Task: estimate the r2SCAN meta-GGA result for the (101) surface of Fe4Ir (I4/m) (ending in Fe over Fe and Ir).
Answer: work function Φ 4.20 eV

Q: What does r2SCAN+rVV10 give for monoclinic thallium tribromide (C2/m)?
A: The monolayer electron affinity χ is 5.39 eV, the layer thickness d (between outermost atomic centres) is 3.21 Å, the lattice strain on going from bulk to free-standing monolayer is 0.0 %, the bulk interlayer spacing is 6.32 Å and the shortest interlayer contact is 3.83 Å.